DFT results

[r²SCAN] melt-quenched amorphous InGaZnO4 (quench rate 270 K/ps), O atom (bonded to 1 In, 2 Ga and 1 Zn; 3.81 Å from the defect) at an O vacancy (charge +2; the missing O was bonded to 1 In and 2 Ga; nearest metals Ga at 2.1 Å, In at 2.2 Å, Ga at 2.4 Å, Zn at 3.0 Å and Ga at 3.0 Å) (remark: not checked against measurements; a learned potential made the glass; includes a lasting rearrangement of the glass; without the cell's charged background, about 0.2 eV higher per unit of positive charge; with the core hole its sign may differ): initial-state ΔBE(O 1s) vs. the O mean in the defect-free film = 0.22 eV, ΔEB(O 1s, initial state) with respect to the same site in the defect-free cell = -0.11 eV